First-principles data

When a defect pair of a C-on-Al substitution and a Ca-on-Al substitution in α-Al$_{2}$O$_{3}$ (space group No. 167) is calculated with HSE06 (remark: C_Al–Ca_Al(-4) has rearranged away from the named sites; the host may rearrange around C_Al–Ca_Al(-4); C_Al–Ca_Al(-4) may not be converged; C_Al–Ca_Al(-6) can rearrange into a lower defect; C_Al–Ca_Al(-6) has rearranged away from the named sites; the host may rearrange around C_Al–Ca_Al(-6); C_Al–Ca_Al(-6) may not be converged), the transition level ε(−4/−6) measured from the VBM is 7.29 eV and the transition level ε(−4/−6) measured down from the CBM is 0.81 eV.
When a neutral As vacancy defect in CuSbAs$_{2}$ (space group No. 122) (As-rich) is calculated with r2SCAN+rVV10, the unrelaxed formation energy E$_{f}$ is 1.19 eV and the change in total magnetic moment is 0.0 μ_B.
When the Mn$_{2}$GeC (0001) surface (space group No. 194) (top layer half a layer of Ge, then Mn) is calculated with r2SCAN, the surface formation energy is 1.9 J m⁻².
When a neutral Ge vacancy defect in orthorhombic MoGe$_{2}$ (Wyckoff position 4c at (0.14, 0.25, 0.46), Ge-rich limit) is calculated with r2SCAN, the E$_{f}$ is 2.5 eV.
When Sr diffusion via vacancies in ZrPdSr$_{2}$O$_{6}$ (space group No. 14) (ion charge: 2, path: the easiest) is calculated with HSE06 on a learned potential's paths, the E$_{m}$ is 3.13 eV.
When a native Y interstitial in fergusonite NbYO$_{4}$ (space group No. 15) (under the most favorable growth conditions for the defect) is calculated with r2SCAN with HSE06 band edges (remark: further charges may be stable), the defect formation energy at mid-gap is 2.13 eV.
When a dilute Ti-on-Mo substitution in Mo$_{2}$N (space group No. 141) is calculated with r2SCAN, the enthalpy of solution at saturation is 0.62 eV and the misfit volume ΔV is -0.3 Å³ per solute atom.
When the ZnSO$_{4}$·H$_{2}$O (010) surface (space group No. 15) (top layer half a layer of Zn, then 2 O) is calculated with r2SCAN, the vertical relaxation of surface zinc (negative towards the centre of the slab) is -1.36 Å.